{"formula": "Ca2HfTiSb4", "sg": "P2/m", "xc": "MACE-MPA-0 (machine-learned potential)", "shear modulus (Hill average) [GPa]": 28.88, "Young's modulus (Hill average) [GPa]": 72.61, "Poisson's ratio (Hill average)": 0.257, "longitudinal speed of sound in a polycrystal [km/s]": 3.828, "transverse speed of sound in a polycrystal [km/s]": 2.189, "elastic Debye temperature [K]": 240.4}